At the r2SCAN+rVV10 level, the B20 MnSi(001) surface [P2_13, cubic] (film thickness 8.9 Å) (remark: doubtful: it includes the strain energy of another functional's geometry) shows a surface energy of 2.13 J m-2.
According to PBE, the (11-20) surface of ScNbC2 [R-3m] (9.6 Å film) has a surface energy of 2.85 J m-2.
At the PBE+D3(BJ) level, the Cu1 O4 Sr2(001) surface [I4/mmm, tetragonal] (film thickness 12.1 Å) (remark: doubtful) shows a surface energy of 0.80 J m-2.
At the LDA level, the Mg3 O5 Zn2(100) surface [C2/m, monoclinic] (film thickness 12.8 Å) shows a surface energy of 2.89 J m-2.
At the PBEsol level, the Cd2 Mg1 S4 Zn1(11-20) surface [P3m1, trigonal] (film thickness 4.0 Å) shows a surface energy of 0.38 J m-2.
According to PET-OMat-S (machine-learned potential), the Ga1 N2 Sc1(11-20) surface [P3m1, trigonal] (film thickness 8.4 Å) has a surface energy of 1.31 J m-2.
According to r²SCAN, the Ba1 Cu1 F4(010) surface [Cmc2_1, orthorhombic] (film thickness 21.4 Å) (remark: doubtful: it includes the strain energy of another functional's geometry) has a surface energy of 0.32 J m-2.
At the PBE level, the (110) surface of NiAgCu2Al2 [P4mm] (8.6 Å film) shows a surface energy of 1.09 J m-2.
According to LDA, the (0001) surface of WRh3 [P63/mmc] (6.5 Å film) (remark: doubtful: it includes the strain energy of another functional's geometry) has a surface energy of 3.00 J m-2.
At the PBEsol level, the Al2 In1(10-10) surface [P-3m1, trigonal] (film thickness 10.6 Å) shows a surface energy of 0.56 J m-2.
At the PET-OMat-S (machine-learned potential) level, the (0001) surface of hcp Tc [P63/mmc] (13.2 Å film) shows a surface energy of 2.15 J m-2.
According to MACE-MPA-0 (machine-learned potential), the Mo1 W4(100) surface [C2/m, monoclinic] (film thickness 19.3 Å) has a surface energy of 3.58 J m-2.
At the r²SCAN level, the Ge4 Sc1 Ta1(110) surface [F222, orthorhombic] (film thickness 4.4 Å) (remark: doubtful: it includes the strain energy of another functional's geometry) shows a surface energy of 1.11 J m-2.
At the PET-OMat-S (machine-learned potential) level, the Ni1 Pt1 Si2(100) surface [Pmn2_1, orthorhombic] (film thickness 3.5 Å) shows a surface energy of 1.44 J m-2.
At the PBE level, the Al1 As1 Ga2 P2(010) surface [Cm, monoclinic] (film thickness 7.8 Å) (remark: doubtful: it includes the strain energy of another functional's geometry) shows a surface energy of 0.72 J m-2.
At the PBE level, the Bi1 Lu2 P1(11-20) surface [R-3m, rhombohedral] (film thickness 8.0 Å) (remark: doubtful: it includes the strain energy of another functional's geometry) shows a surface energy of 1.05 J m-2.
According to LDA, the α-Ti(0001) surface (film thickness 4.6 Å) has a surface energy of 2.12 J m-2. In experiments on Ti (P63/mmc), the mean surface energy is 1.7 J/m².
At the r²SCAN level, the ullmannite-type NiSbSe(001) surface (film thickness 9.0 Å) (remark: doubtful: it includes the strain energy of another functional's geometry) shows a surface energy of 0.48 J m-2.
According to PBE, the Co1 Na2 O4 Ru1(010) surface [C2/m, monoclinic] (film thickness 7.6 Å) has a surface energy of 0.97 J m-2.
According to PET-OMAD-S (machine-learned potential), the (11-20) surface of InAlAsSb [R3m] (5.8 Å film) (remark: doubtful: the cell's symmetry or starting geometry may have kept it from a lower structure) has a surface energy of 0.51 J m-2.
According to PBEsol, the (100) surface of ZrCuSiP [P4/nmm] (7.1 Å film) has a surface energy of 2.00 J m-2.
According to PBEsol, the Se1 Sn1 Ti1(11-20) surface [P3m1, trigonal] (film thickness 6.7 Å) has a surface energy of 0.82 J m-2.
At the PBEsol level, the (001) surface of Ti2NbCN2 [Immm] (4.6 Å film) shows a surface energy of 2.78 J m-2.
According to PET-OMAD-S (machine-learned potential), the As2 Mg1 Si1(010) surface [Pna2_1, orthorhombic] (film thickness 12.6 Å) has a surface energy of 0.59 J m-2.
According to LDA, the ε-Au3In(001) surface (film thickness 10.2 Å) has a surface energy of 0.87 J m-2.
At the PW91 level, the Mg1 S2 Se2 Zn3(11-20) surface [P3m1, trigonal] (film thickness 8.0 Å) (remark: doubtful: it includes the strain energy of another functional's geometry) shows a surface energy of 0.38 J m-2.
According to rev-vdW-DF2, the (110) surface of CoRuGeSi [P4mm] (8.8 Å film) (remark: doubtful: it includes the strain energy of another functional's geometry) has a surface energy of 1.39 J m-2.
At the PET-OMat-S (machine-learned potential) level, the Ba1 H6 Pb1(11-20) surface [R-3m, rhombohedral] (film thickness 7.2 Å) shows a surface energy of 0.15 J m-2.
According to WC, the Mo1 Ni4(110) surface [I4/m, tetragonal] (film thickness 4.1 Å) (remark: doubtful: it includes the strain energy of another functional's geometry) has a surface energy of 2.86 J m-2.
According to PBEsol, the Cd1 Te2 Zn1(11-20) surface [R3m, rhombohedral] (film thickness 4.4 Å) has a surface energy of 0.24 J m-2.
At the PBE level, the (110) surface of MnFeB8 [P2/m] (10.0 Å film) (remark: doubtful) shows a surface energy of 1.71 J m-2.
According to PBE, the (110) surface of RuNiAl2 [P4/mmm] (8.4 Å film) (remark: doubtful: it includes the strain energy of another functional's geometry) has a surface energy of 1.90 J m-2.